Simulation summary

SrCa₃Ir in C2/m, #12 by r2SCAN → Ir-site V_zz -10.6 ×10²¹ V/m², asymmetry parameter of the electric field gradient at Ir 0.08
57R-SiC in R3m, #160, holes by HSE06+SOC → S (900 K, doping 1e+18 cm⁻³) 747 uV/K, S (900 K, doping 1e+19 cm⁻³) 549 uV/K, S (900 K, doping 1e+20 cm⁻³) 351 uV/K, S (900 K, doping 1e+21 cm⁻³) 163 uV/K
CaAs₂O₆ in P3̄1m, #162, Oᵢ by r2SCAN with HSE06 band edges (remark: further charges may be stable) → (+1/+3) transition level above the valence band 0.95 eV, (+1/+3) transition level below the conduction band 4.76 eV
MoNiPt in Imm2, #44 by r2SCAN → Pt-site V_zz -5.83 ×10²¹ V/m², asymmetry parameter of the electric field gradient at Pt 0.33
ordered Ge₀.₂₅Si₀.₇₅O₂ in P3₂21, #154, Hᵢ by r2SCAN with HSE06 band edges → number of unpaired electrons (q = +1) 0.00, number of unpaired electrons (q = 0) 1, number of unpaired electrons (q = -1) 0.00
Sc₄IrPt₂ in R3̄m, #166, 193Ir Mössbauer spectroscopy by r2SCAN → ΔE_Q(Ir) 0.08 mm/s
EuPdPtAl₂ in P4/nmm, #129 by r2SCAN → Pt-site V_zz 5.19 ×10²¹ V/m², asymmetry parameter of the electric field gradient at Pt 0.74
Ta₂VPt in P4₂/mmc, #131 by r2SCAN → V quadrupolar coupling constant C_Q (absolute value) 0.439 MHz, highest NQR transition frequency for V 0.094 MHz, Pt-site V_zz -6.92 ×10²¹ V/m², asymmetry parameter of the electric field gradient at Pt 0.96